First-principles data

Cu3SbSe4 (P-43m), neutral Cu vacancy, 32-atom cell by DFT (PBEsol) → density of states within about 0.4 eV of the Fermi level 0.503 states/eV per atom
TiRhAs (P31m) by rev-vdW-DF2 → density of states within about 0.4 eV of the Fermi level 0.741 states/eV per atom
Nb16MoRh15 (I4/mmm) by DFT (PBEsol) → density of states within about 0.4 eV of the Fermi level 0.887 states/eV per atom
CsRbHg2 (P-1) by r2SCAN+SOC → density of states within about 0.4 eV of the Fermi level 0.654 states/eV per atom
Ti2GaN (P63/mmc), In substituting for Ti, 25% In by HSE06 hybrid DFT → density of states within about 0.4 eV of the Fermi level 0.321 states/eV per atom
MoPd9Ag2 (P4/mmm), point defect O_i×, 24-atom host supercell by BEEF-vdW → density of states within about 0.4 eV of the Fermi level 0.817 states/eV per atom
Cr3HfTi2N6 (P3m1), point defect V_Cr× (site 1 of 3), 48-atom host supercell by r2SCAN+rVV10 → density of states within about 0.4 eV of the Fermi level 0.263 states/eV per atom, spin polarisation near the Fermi level -10.44 %, net spin moment of the cell 27.79 μB, largest spin moment on one atom 2.507 μB
Ba3Sr5Mg (Imm2) by OFR2 → density of states within about 0.4 eV of the Fermi level 1.321 states/eV per atom
AgAl6 (R-3m) by DFT-LDA → density of states within about 0.4 eV of the Fermi level 0.338 states/eV per atom
CoNi4Si10 (C2/m), point defect Sb_Si (site 1 of 5), substituted fraction x = 1/30 by r2SCAN meta-GGA → density of states within about 0.4 eV of the Fermi level 0.227 states/eV per atom
Fe6Co (R-3m), neutral Fe vacancy (next to 3 Co and 5 Fe), 28-atom cell by HSE06 hybrid DFT → density of states within about 0.4 eV of the Fermi level 0.406 states/eV per atom, spin polarisation near the Fermi level -48.41 %, net spin moment of the cell 71.56 μB, largest spin moment on one atom 3.089 μB
Ni3Bi2Se2 (I2_13), point defect V_Ni×, 28-atom host supercell by r2SCAN meta-GGA → density of states within about 0.4 eV of the Fermi level 0.344 states/eV per atom